DFT results

DFT (r2SCAN) run on Ca3Pt2Zn in Pnma, No. 62 finished: shear modulus = 20 GPa, Young's modulus = 54 GPa